First-principles data

Compound; Symmetry; Case; Theory; Remark; Surface energy [J/m2]
In5AlAs6; Cm, monoclinic; (010) surface, 19.2 Å film; PET-OMAD-S (machine-learned potential); -; 0.52
NbP; I41md; (110) surface, 5.9 Å film; PBEsol; doubtful: it includes the strain energy of another functional's geometry; 2.48
ordered Hg0.5Zn0.5Se0.5Te0.5; P3m1, trigonal; (11-20) surface, 8.6 Å film; SCAN; doubtful: it includes the strain energy of another functional's geometry; 0.20
B2 FeRh; Pm-3m; (110) surface, 12.6 Å film; WC; doubtful: it includes the strain energy of another functional's geometry; 2.22
MgGaInO4; R3m, rhombohedral; (11-20) surface, 6.7 Å film; PBE; doubtful: it includes the strain energy of another functional's geometry; 1.14
MgCdZn2S4; P3m1; (11-20) surface, 7.8 Å film; PET-OMAD-S (machine-learned potential); -; 0.43
AlFeF5; Immm, orthorhombic; (100) surface, 3.6 Å film; SevenNet-0 (machine-learned potential); -; 0.39
Bi2Sb2Se3Te3; Cm; (010) surface, 4.2 Å film; PBE; -; 0.16
AlGa5N6; P31m, trigonal; (10-10) surface, 14.3 Å film; PBEsol+D3(BJ); doubtful: it includes the strain energy of another functional's geometry; 2.37
zinc-blende BP; F-43m; (110) surface, 12.8 Å film; PBEsol; -; 2.21
Al2GaAs3; P3m1, trigonal; (11-20) surface, 6.0 Å film; LDA; doubtful: it includes the strain energy of another functional's geometry; 0.95
Sn2GeSeTe2; P3m1, trigonal; (11-20) surface, 8.5 Å film; PET-MAD-S 1.6 (machine-learned potential); -; 0.23
ordered AlP0.4As0.6; I-4m2, tetragonal; (100) surface, 4.0 Å film; PET-MAD-S 1.6 (machine-learned potential); -; 0.72
Ti3CN2; I4/mmm, tetragonal; (001) surface, 12.7 Å film; PET-MAD-S 1.6 (machine-learned potential); -; 1.33
MoTaCN; P-6m2, hexagonal; (11-20) surface, 10.8 Å film; PBE; doubtful: it includes the strain energy of another functional's geometry; 1.29
WTa; Cmmm, orthorhombic; (100) surface, 11.3 Å film; PBE; -; 3.44
AlGaO3; R-3, rhombohedral; (0001) surface, 17.7 Å film; PW91; doubtful: it includes the strain energy of another functional's geometry; 1.30
w-BN; P63mc, hexagonal; (10-10) surface, 6.6 Å film; non-SCC DFTB+LJ (tight binding); -; -1.95
KTiSe2; R3m; (11-20) surface, 7.5 Å film; PBE; doubtful: it includes the strain energy of another functional's geometry; 0.14
FeB-type NiY; -; (010) surface, 8.1 Å film; PBEsol; -; 1.44
ZrTi2N2O; I4mm; (110) surface, 6.6 Å film; PET-OMAD-S (machine-learned potential); -; 1.06
PdNiSi2; P21/m; (001) surface, 17.8 Å film; PBE; -; 1.64
Mg3P2; P-3m1; (11-20) surface, 6.2 Å film; MACE-MPA-0 (machine-learned potential); -; 0.83
chalcopyrite CuInSe2; I-42d; (110) surface, 12.2 Å film; LDA; doubtful: it includes the strain energy of another functional's geometry; 0.52
AlGaInAs3; P3m1, trigonal; (11-20) surface, 8.3 Å film; MACE-MPA-0 (machine-learned potential); -; 0.50
ordered PbTe0.25S0.25Se0.5; P4mm, tetragonal; (110) surface, 12.3 Å film; PBEsol; -; 0.19
MoCrCN; P3m1, trigonal; (11-20) surface, 5.6 Å film; PET-OMat-S (machine-learned potential); -; 2.00
AlN; Fm-3m, cubic; (001) surface, 12.2 Å film; PET-OMat-S (machine-learned potential); -; 1.28
CuPt-ordered InGaSb2; R3m; (11-20) surface, 11.4 Å film; PBE+D3(BJ); doubtful: it includes the strain energy of another functional's geometry; 0.56
Si2N2O; Cmc21; (010) surface, 5.5 Å film; PBE; -; 1.99
Co2NiSiGe; P-6m2, hexagonal; (11-20) surface, 5.7 Å film; vdW-DF; doubtful: it includes the strain energy of another functional's geometry; 1.58
Ag3Mg; I4/mmm, tetragonal; (100) surface, 6.1 Å film; PBEsol; -; 1.12